Simulation summary

formula; space group; functional; density of electronic states g(E) within roughly 0.2 eV on either side of the Fermi level [states/eV per atom]; electron spin polarization in an energy window around EF [%]; highest spin magnetic moment among all atomic sites [Bohr magnetons]
CuCo5; Cmmm; LDA; 1.118; -70.35; 1.618